Simulation summary

transition-state theory on ωB97M-V//r2SCAN+rVV10 run on dehydrated a-SiO2 (1.4 free OH nm⁻², strained and exposed Si), AsH3 adsorbed, A = 1.45 nm², P = 10 Pa (remark: not checked against measurements; one patch of a glass that a learned potential made; the slab has a lower form) finished: log10 θ_mol,eq (fractional, non-reactive) at 250 °C = -8.5
transition-state theory on optB88-vdW//r2SCAN+rVV10 run on a-Si3N4 with an areal density of 4.3 per nm² for NH2 and 4.3 per nm² for NH, trimethylaluminium adsorbed, A = 1.16 nm², P = 10 Pa (remark: not checked against measurements; one patch of a glass that a learned potential made; the slab has a lower form) finished: log10 θ_mol,eq (fractional, non-reactive) at 250 °C = -0.3